1. adsorbed gold cluster of 5 atoms on clean InP(110), lowest-energy structure found, unreacted with the surface: DFT-PBEsol (remark: the same calculation in r2SCAN+rVV10 missed its lab check; may include a change of the surface itself; rests on an intact structure that is metastable against reacting with the surface; the program warned about an electronic state; the flat form isn't level) binding energy per atom against isolated adatoms (positive if bound) 0.58 eV, energy to detach one atom as an isolated adatom 0.56 eV
2. zinc-blende CdTe (F-43m), Y on Cd's site, in its lowest form at each charge: DD-r2SCAN (remark: not checked against measurements) isotropic principal value of the elastic dipole (positive if it expands the crystal) (charge +1, Fermi level at the valence band top) 5.1 eV
3. amorphous indium-gallium oxide (1:5 In:Ga), random atom, without defects: r2SCAN ΔSCF (remark: not checked against measurements; a learned potential made the glass) core-level Ga 2p binding-energy shift (relative to its element's mean in the defect-free film, mean over 16 sites) -0.02 eV, core-level Ga 2p binding-energy shift (relative to its element's mean in the defect-free film, lowest of 16 sites) -0.51 eV, core-level Ga 2p binding-energy shift (relative to its element's mean in the defect-free film, highest of 16 sites) 0.30 eV, scatter (1σ) of the core-level Ga 2p binding-energy shift (over 16 sites) 0.22 eV, core-level Ga 2p binding-energy shift (relative to its element's mean in the defect-free film, mean over the 7 sites where it's bonded to 4 O) 0.05 eV, core-level Ga 2p binding-energy shift (relative to its element's mean in the defect-free film, mean over the 8 sites where it's bonded to 5 O) -0.13 eV
4. regular Si atom (as a self-trapping site) near the interface of La-doped HfO2/SiO2 on Si(001), 0.3 Å into amorphous HfO₂ from interface 3 (the second SiO₂/HfO₂ interface), site bonded to 5 O: DFT-HSE06 (remark: one site in one model; shallow levels aren't counted; a lower state of another sort isn't counted) stable charge across the gap of Si 0.00 e
5. reaction MoO2(acac)2* + O* → MoO2(CH3C(O)CC(CH3)O)(acac)* + OH* on Mo(110) precovered with 4.6 O per nm², 1.75 nm² cell, acac: acetylacetonate: rev-vdW-DF2 (remark: this method missed its lab check on clean surfaces' barriers; the clean surface's cell may differ in width) energy of the transition state less that on the clean surface, both relative to the gas 0.81 eV
6. the reaction Ru(CH3C(O)CHC(CH2)O)(acac)2* → Ru(acac)2* + CH3C(O)CHC(CH2)O* on Ru(10-11), acac: acetylacetonate: harmonic transition-state theory on RPBE//rev-vdW-DF2 log10 of the backward rate constant in s⁻¹ (300 °C, per site at unit coverages) 2.8
7. the aqueous cleavage of the Ga-P bond of Ga(OH)2(H2O)-PH2 (a cluster model of GaP) by H3PO4, 4 further explicit waters, etchant at 1 mol/L, a path on which the metal first binds the new group: ωB97M-V/SMD//B3LYP-D4 (remark: this method missed its lab check; the change with temperature is unreliable; the metal has fewer neighbors than in many solids, so may react far more easily than its film; the metal may hold too few waters; ωB97M-V's barriers on metals are below measured ones) Gibbs energy barrier at 80 °C (largest rise from the reactants or any minimum reached first) 66.6 kJ/mol, log10 of the Eyring rate per bond in s⁻¹ (80 °C, 1 mol/L of etchant) 3.0, Gibbs energy barrier at 160 °C (largest rise from the reactants or any minimum reached first) 67.2 kJ/mol, log10 of the Eyring rate per bond in s⁻¹ (160 °C, 1 mol/L of etchant) 4.8
8. amorphous InGaZnO₄ with a low mass density of 5.24 g cm⁻³, O atom (bonded to 2 In and 2 Ga; to 2 In and 1 Ga without the defect; 2.57 Å from the defect) at an O vacancy holding two H (charge 0; as two H on metals; the missing O was bonded to 1 In, 1 Ga and 1 Zn; nearest metals Ga at 1.7 Å, Zn at 2.0 Å, In at 2.6 Å, Zn at 3.0 Å and In at 3.6 Å): HSE06 on r2SCAN geometries (remark: such values missed their lab check; a learned potential made the glass; includes a lasting rearrangement of the glass) quadrupole coupling C_Q of ¹⁷O 4.11 MHz
9. (0001)-oriented β-Si₃N₄ with 6.0 NH₂ and 6.0 NH surface species per nm², band of the antisymmetric N-H stretch of weakly hydrogen-bonded NH2 bonded to Si (one mode per cell) at the reacting site after the step N-H* + RuCp2 → N-Ru(C5H5)* + CpH, 1.5 nm² surface cell: HSE06-D3(BJ) (remark: not checked against measurements; the product may have lower forms) infrared intensity (per cell, field normal to the surface) 19 km/mol
10. Pt(111) (clean surface), surface Pt atom (bonded to 9 Pt, and to N of the adsorbate; 0.2 Å above the adsorbate-free surface's top heavy atom; one of 2 alike) beside the adsorbed product of the step Ti(NMe2)4 → Ti(NMe2)3* + NMe2*, θ = 0.94 nm⁻²: r2SCAN ΔSCF on r2SCAN+rVV10 geometries (remark: its lab check passed, but had no case like this; the program warned about the relaxation's electronic state; the product may have lower forms) core-level Pt 4f7/2 binding energy (from the Fermi level, calibrated to one measured line) 71.22 eV, core-level Pt 4f7/2 binding-energy shift (relative to the substrate's own line) 0.15 eV, initial-state part of the Pt 4f7/2 shift (relative to the substrate's own line) 0.03 eV, final-state (screening) part of the Pt 4f7/2 shift (relative to the substrate's own line) 0.12 eV
11. SiH₃Cl* → SiH₃* + Cl* over Si-terminated tetragonal WSi₂(112) in the presence of 4.8 CH₃ per nm², supercell area of 1.24 nm²: r2SCAN+rVV10//rev-vdW-DF2 (remark: not checked against measurements) reaction energy (each species adsorbed separately) 0.33 eV
12. step Si₂H₆* + I* -> SiH₃SiH₂* + HI* on Si-terminated tetragonal MoSi₂(112) at 5.6 I per nm² precoverage, supercell area of 1.24 nm²: harmonic transition-state theory on r2SCAN+rVV10//rev-vdW-DF2 (remark: the same calculation in rev-vdW-DF2 missed its lab check on clean surfaces' barriers; the surface itself rearranges; the layer rearranges into a higher form than its reference, and a lower one may exist; the search may have missed a lower arrangement of the layer) log10 of the forward rate constant in s⁻¹ (200 °C, per site at unit coverages) -1.5, log10 of the forward rate constant in s⁻¹ (300 °C, per site at unit coverages) 0.9, log10 of the forward rate constant in s⁻¹ (400 °C, per site at unit coverages) 2.5, log10 of the backward rate constant in s⁻¹ (300 °C, per site at unit coverages) 3.8